radium lead fluoride (RaPbF₄) (space group P4/nmm, no. 129) was studied in r2SCAN+rVV10, where its electron effective mass m_n* (density of states) equals 1.7 m_e, its 300 K effective density of conduction-band states N_C equals 5.6e+19 per cm³, its ΔE to next CB equals 0.00 eV, its hole effective mass equals 3.7 m_e, its hole DOS mass m_dh equals 9.4 m_e and its hole effective density of states (Nv) at 300 K equals 7.3e+20 per cm³.
Within r2SCAN+rVV10, ordered Ba₀.₅Sr₀.₅CuSb (space group P-3m1, no. 164) is found to have a Ba 5p orbital occupancy per atom of 6.0, an occupied Ba 5p band center relative to the Fermi level of -14.16 eV, a Cu 3d orbital occupancy per atom of 9.8, an occupied Cu 3d band center relative to the Fermi level of -3.21 eV, a Sb 5s orbital occupancy per atom of 1.7 and an occupied Sb 5s band center relative to the Fermi level of -9.76 eV.
strontium aluminum germanide (Sr₂Al₂Ge₃) (space group C2/m, no. 12) was studied in r²SCAN, where its incompressibility equals 51 GPa.
sodium uranium ruthenium nitride (Na₄U₃RuN₈) (space group R-3m, no. 166) was studied in HSE06, where its calculated bandgap equals 1.34 eV.
Within r2SCAN+rVV10, Cs2Mn3S4 (space group C222) is found to have an energy above the convex hull of 12 meV atom⁻¹, an energy of cohesion of 4.02 eV per atom and a ρ of 4.03 g/cm³. Measurements on Cs2Mn3S4 (orthorhombic, Ibam) find a density of 3.86 g/cm³ (single crystal, X-ray).
Within r²SCAN, MnNi14Ga (space group Amm2) is found to have an EFG V_zz (Mn) of 2.07 ×10²¹ V/m², an asymmetry parameter η of the Mn EFG tensor of 0.07, an absolute value of the nuclear quadrupole coupling constant of manganese of 16.5 MHz, a Mn NQR frequency ν_NQR (highest line) of 4.96 MHz, an EFG V_zz (Ga) of -1.29 ×10²¹ V/m² and an asymmetry parameter η of the Ga EFG tensor of 0.47.
Cu4Ag3Au2 (space group C2/m) was studied in r²SCAN, where its Cu 3d orbital occupancy per atom equals 9.8, its occupied Cu 3d band center relative to the Fermi level equals -2.48 eV, its Ag 4d orbital occupancy per atom equals 9.9, its occupied Ag 4d band center relative to the Fermi level equals -5.02 eV, its Au 5d orbital occupancy per atom equals 9.8 and its occupied Au 5d band center relative to the Fermi level equals -4.79 eV.
Within HSE06, Rb2N2F (space group C2/m) is found to have a calculated minimum direct band gap of 1.64 eV.
Within r²SCAN, FrRhS₂O₈ (space group P-1, no. 2) is found to have an energy above the convex hull of 0.0 meV atom⁻¹, a ρ of 4.72 g/cm³ and a formation energy with SOC of -1.480 eV per atom.
intermetallic MgZrSn (space group Pnma, no. 62) was studied in r²SCAN, where its Zr 4d orbital occupancy per atom equals 3.3, its occupied Zr 4d band center relative to the Fermi level equals -1.76 eV, its Sn 5s orbital occupancy per atom equals 1.5, its occupied Sn 5s band center relative to the Fermi level equals -8.34 eV, its Sn 5p orbital occupancy per atom equals 3.6 and its occupied Sn 5p band center relative to the Fermi level equals -3.03 eV.
zinc manganese fluoride (ZnMn₃F₈) (space group C222, no. 21) was studied in r2SCAN+U, where its hole effective density of states (Nv) at 300 K equals 2.2e+21 per cm³, its energy offset ΔE to the next same-spin valence band equals 0.00 eV and its energy separation between the spin-up and spin-down valence-band maxima equals 0.25 eV.
TmAl₃B₄O₁₂ (space group R32, no. 155) was studied in r²SCAN, where its ΔE(VB1–VB2) equals 0.00 eV.
ordered SrMg₀.₅Zn₁.₅ (space group Fmmm, no. 69) was studied in r²SCAN, where its mean atoms-in-molecules (AIM) basin volume for Sr equals 21.9 Å³, its mean atoms-in-molecules (AIM) basin volume for Mg equals 18.2 Å³ and its mean atoms-in-molecules (AIM) basin volume for Zn equals 33.6 Å³.
Within r²SCAN, Ti4CuZn3 (space group P4/mmm) is found to have a DOS at the Fermi level of 0.55 per eV per atom.
Within GW (G₀W₀@r2SCAN), tin sulfide (Sn₃S₄) (space group C2/m, no. 12) is found to have a calculated minimum direct band gap of 0.81 eV, a quasi-particle pole strength at the valence band top of 0.75, a Z factor at the conduction band edge of 0.76, a calculated energy gap including spin-orbit interaction of 0.80 eV and a calculated minimum vertical band gap in the presence of SOC of 0.80 eV.
Zr8MnGa2 (space group Immm) was studied in r²SCAN, where its EFG V_zz (Mn) equals 5.34 ×10²¹ V/m², its asymmetry parameter η of the Mn EFG tensor equals 0.02, its absolute value of the nuclear quadrupole coupling constant of manganese equals 42.6 MHz, its Mn NQR frequency ν_NQR (highest line) equals 12.8 MHz, its EFG V_zz (Ga) equals 2.39 ×10²¹ V/m² and its asymmetry parameter η of the Ga EFG tensor equals 0.72.
Cu2ZnSiSeS3 (space group Cm) was studied in r²SCAN, where its incompressibility equals 84 GPa.
Within r2SCAN+rVV10, C₁₆H₁₄N₈S₂ (space group P2₁/c, no. 14) is found to have a ΔE(VB1–VB2) of 0.00 eV.
Within r2SCAN+U, potassium chromium tin oxide (K₂Cr₂SnO₆) (space group C2/m, no. 12) is found to have an absolute local spin moment on Cr including SOC of 2.48 μ_B.
potassium cerium chloride (KCe₂Cl₆) (space group C2/c, no. 15) was studied in HSE06, where its calculated minimum direct band gap equals 1.26 eV.
Within r²SCAN, ordered Hf₁.₅Zr₀.₅Al (space group Fmm2, no. 42) is found to have an absolute value of the nuclear quadrupole coupling constant of aluminum of 5.03 MHz and an Al NQR frequency ν_NQR (highest line) of 1.49 MHz.
Sr2BiMnS5 (space group Cmc21) was studied in r²SCAN, where its effective hole mass parallel to a equals 3.1 m_e, its effective mass of holes in the c direction equals 7.2 m_e and its hole effective mass along b equals 16 m_e.
calcium zinc germanide (CaZn₁₁Ge) (space group C2/m, no. 12) was studied in r²SCAN, where its incompressibility equals 75 GPa.
Within r²SCAN, Mn2Co4Sn2C (space group I4/mmm) is found to have an unscreened plasma frequency of 2.57 eV, a square root of the mean-square Fermi velocity of 2.42 ×10⁵ m/s, a ρλ of 20.7 ×10⁻¹⁶ Ω m², an ω_p,min of 2.20 eV, an ω_p,max of 2.74 eV and a product of bulk resistivity and mean free path (ρ_0λ) along the optimal axis of 19.3 ×10⁻¹⁶ Ω m².